Computed values

| Formula | System | Theory | Remark | Result |
|---|---|---|---|---|
| otherwise H-covered Ge(001)-2×1 | reaction SiH2CH3* + H* → SiH2* + CH4(g) (elimination from an adsorbed fragment; the group's CH3 leaves with the other site's H) at neighbouring atoms of two dimers in one row (Ge-SiH2CH3 and Ge-H), 2.56 nm² cell | transition-state theory on rev-vdW-DF2//r2SCAN+rVV10 | not checked against measurements; a lower path may exist; a spin crossing wasn't calculated; a state with two lone dangling bonds may have a lower, spin-polarized form | log10 of the rate constant of crossing the barrier in s⁻¹ (300 °C) -6.8; log10 of the rate constant of crossing the barrier in s⁻¹ (400 °C) -4.0; log10 of the rate constant of crossing the barrier in s⁻¹ (500 °C) -1.8 |
| α-cristobalite SiO2(101) with 4.9 single silanols per nm² | reaction O-AlMe2* + MeOH → O-AlMe(OMe)* + CH4 (co-reactant's ligand exchange; following O-H* + AlMe3 → O-AlMe2* + CH4; the grafted Al is bonded to one O and one OH of the surface), 1.63 nm² cell | transition-state theory on HSE06-D3(BJ)//r2SCAN+rVV10 | r2SCAN+rVV10 missed its lab check on barriers | log10 of the rate constant of crossing the barrier in s⁻¹ (from the adsorbed state, 100 °C) 1.9; log10 of the rate constant of crossing the barrier in s⁻¹ (from the adsorbed state, 200 °C) 4.1; log10 of the rate constant of crossing the barrier in s⁻¹ (from the adsorbed state, 300 °C) 5.5; log10 of the rate constant of crossing the barrier in s⁻¹ (from the adsorbed state, 400 °C) 6.4 |
| (0001) face of beta-Si₃N₄ carrying 6.0 NH₂ and 6.0 NH groups per square nanometer | etch step (*N)2(*NH)Si(OH) + H2O(g) + NH3(g) → (*N)(*NH)Si(OH)2 + *NH + NH3(g) (H2O breaking the Si-N back bond (to *N), with NH3 as the proton's relay), 1.50 nm² surface cell | transition-state theory on rev-vdW-DF2//r2SCAN+rVV10 | r2SCAN+rVV10 missed its lab check on barriers | log10 of the rate constant of crossing the barrier in s⁻¹ (from the adsorbed state, 25 °C) -26.8; log10 of the rate constant of crossing the barrier in s⁻¹ (from the adsorbed state, 250 °C) -10.4; log10 of the rate constant of crossing the barrier in s⁻¹ (from the adsorbed state, 600 °C) -1.6 |
| clean Si(111)-2×2 with adatoms | reaction SiF4(g) → SiF3* + F* (dissociative adsorption; SiF3 goes to the Si rest atom and F to the Si adatom) at an adatom and the nearest rest atom (bare Si and bare Si), 1.54 nm² cell | transition-state theory on HSE06-D3(BJ)//r2SCAN+rVV10 | r2SCAN+rVV10 missed its lab check on barriers | log10 of the rate constant of crossing the barrier in s⁻¹ (from the adsorbed state, 800 °C) 10.2 |